reaction SiH2C(CH3)(NCH3)2* → Me-amd* + SiH2* on Ni/Si-terminated NiSi(010) (axes b < a < c), Me-amd: N,N'-dimethylacetamidinate; rev-vdW-DF2 (remark: this method missed its lab check); forward barrier Ea,fwd, referenced to the adsorbed reactant: 0.33 eV
CH3CCH(ads) → CH3CC(ads) + H(ads) on HfN(100) with mixed Hf/N termination; RPBE//rev-vdW-DF2; forward barrier Ea,fwd, referenced to the adsorbed reactant: 1.08 eV; energy of the activated complex relative to the reactant in the gas phase: -0.12 eV
N2H4* → NH2NH* + H* on Rh(111) already carrying 9.9 × 10¹⁴ CO/cm², simulation cell of 1.01 nm² in the surface plane; RPBE//rev-vdW-DF2; forward barrier Ea,fwd, referenced to the adsorbed reactant: 1.50 eV; reverse Ea relative to isolated adsorbed products: 1.22 eV; transition-state destabilisation relative to the clean surface, both energies referenced to the gas (positive = less stable): 0.79 eV
reaction Ir(Me-amd)(CO)2* → Ir(CO)2* + Me-amd* on Ir(111) precovered with 6.2 CH3 per nm², 1.61 nm² cell, Me-amd: N,N'-dimethylacetamidinate; r2SCAN+rVV10//rev-vdW-DF2 (remark: the same calculation in rev-vdW-DF2 missed its lab check on clean surfaces' barriers; a lower path may have been missed; the saddle is mainly another motion than the bond's breaking); forward barrier Ea,fwd, referenced to the adsorbed reactant: 1.01 eV; energy of the activated complex relative to the reactant in the gas phase: -1.38 eV